Simulation summary

Calculations on Al$_{2}$GaP$_{3}$ (Imm2) (uniaxial [100] strain of +2%) with HSE yield a calculated energy band gap of 2.2 eV.
With r²SCAN, we obtain for Al$_{5}$CuTa$_{2}$ (P4/mmm) (with the lattice vectors of Mo$_{2}$CuAl$_{5}$) a calculated energy band gap of 0.0 eV.